Crystal; Symmetry; Case; experimental value; Functional; Remark; Surface energy [J/m2]
rhombohedral Mg; R3̄m, #166; (0001) facet, thickness t = 20.8 Å; Mg (P63/mmc): mean surface energy = 0.79 J/m²; DFT (LDA); doubtful: it includes the strain energy of another functional's geometry; 0.62
rhombohedral ordered Ga₀.₅Al₀.₅As₀.₅Sb₀.₅; R3m, #160; (112̄0) facet, thickness t = 6.3 Å; -; rSCAN; doubtful: it includes the strain energy of another functional's geometry; 0.64
tetragonal ordered PbSe₀.₂Te₀.₈; I4/mmm, #139; (110) facet, thickness t = 12.8 Å; -; PET-MAD-S 1.6 (machine-learned potential); -; 0.17
monoclinic AlGa₂B₃N₆; Cm, #8; (010) facet, thickness t = 12.9 Å; -; DFT (LDA); doubtful: it includes the strain energy of another functional's geometry; 0.55